First-principles data

CaAuSn (F-43m, no. 216) by DFT (r2SCAN) -> volumetric mass density 7.57 g/cm3, E_compound − E_competing phases 85 meV atom⁻¹, cohesive energy 3.62 eV atom⁻¹, electronic density of states at the Fermi level N(E_F) 0.69 per eV per atom
Cs8O (I4/m, no. 87) by r²SCAN, for the best-conducting or the mean polarisation -> lowest plasmon excitation energy (polarization-averaged or polarized along the best-conducting direction) 2.41 eV
Zn3BeSe4 (P-43m, no. 215) by r²SCAN+rVV10 -> calculated smallest direct gap 2.49 eV
Hg2As3P (P21, no. 4), (102) face by DFT (r2SCAN) -> IP 4.9 eV
Sc3SnB (Pm-3m, no. 221) by DFT (r2SCAN) -> volumetric mass density 4.37 g/cm3, E_compound − E_competing phases -11 meV atom⁻¹, cohesive energy 4.99 eV atom⁻¹, electronic density of states at the Fermi level N(E_F) 0.24 per eV per atom
Li2PdAu (P4/mmm, no. 123) by DFT (r2SCAN) -> V/N 14 Å^3/atom
VO (Pmmn) by r²SCAN+U -> net spin moment 0.0 μB/atom
Cs2Au5In8 (P-3m1) by DFT (r2SCAN) -> K_0 34 GPa
HfZrCo2Sb2 (P-4m2, no. 115) by DFT (r2SCAN) -> V/N 18 Å^3/atom
Sr3Ir2O8 (P-6) by DFT (r2SCAN) -> enthalpy of formation -2.0 eV atom⁻¹
alpha-SnS by r²SCAN+rVV10 -> volumetric mass density 5.10 g/cm3, E_compound − E_competing phases -87 meV atom⁻¹, cohesive energy 3.79 eV atom⁻¹; vs experiment: density = 5.08 g/cm³ (orthorhombic), cohesive energy = 682 kJ/mol (heats of formation)
PbTe2 (I4/mcm, no. 140) by r²SCAN+rVV10 -> net spin moment 0.0 μB/atom
Se5S (C2, no. 5), temperature: 300 by r²SCAN+rVV10 -> κ_L along the highest-κ direction at 300 K (r2SCAN, BTE) 2.97 W m-1 K-1, Tr(κ_L)/3 of the isotopically pure material at 300 K (BTE, r2SCAN functional) 1.50 W m-1 K-1, four-phonon contribution to the total scattering rate of heat-carrying phonons at 300 K (BTE, r2SCAN) 10.0 %, r2SCAN BTE mean free path Λ_50 at 50% thermal conductivity accumulation at 300 K 10.2 nm, r2SCAN phonon thermal conductivity in the a direction at 300 K from Boltzmann transport theory 0.80 W m-1 K-1, r2SCAN lattice thermal conductivity κ_L in the b direction at 300 K from the phonon Boltzmann equation 0.70 W m-1 K-1
Ca4ZrIr (P4/nmm, no. 129), wavelength: 633, thickness: 10 by DFT (PBEsol) -> b* color value (+ yellow, − blue) 15, C* value in CIELAB colour space 15, solar absorptivity of a planar surface 44 %, visible light transmittance of a film 10 nm thick 56 %, width of the hyperbolic energy window 0.00 eV, reflectance contrast between polarisations at 633 nm 7 points
monoclinic CaGe2O5 by Boltzmann transport at a constant relaxation time (r²SCAN's bands fitted to HSE06's, with spin-orbit coupling) -> (S²σ)_max for electron doping (CRTA, τ = 10 fs, T = 600 K) 6.9 μW/(cm K²), best-axis power factor S²σ at optimal electron doping at 600 K for a relaxation time of 10 fs 7.2 μW/(cm K²), maximum p-type power factor at 600 K (τ = 10 fs) 25.3 μW/(cm K²), maximum p-type power factor along the best axis at 600 K (τ = 10 fs) 36.0 μW/(cm K²), hole conductivity effective mass at p = 10²¹ cm⁻³ and 600 K 4.08 m_0, thermoelectric power for 10²¹ holes/cm³ at 600 K assuming a constant relaxation time 192 μV K⁻¹
CaHfZrN3 (P3m1, no. 156) by DFT (r2SCAN) -> spectral width of the transparent region above the lowest plasmon frequency 0.00 eV, width of the hyperbolic energy window 0.27 eV, C* value in CIELAB colour space 26, L* colour parameter 43, red–green coordinate a* 23, b* color value (+ yellow, − blue) -10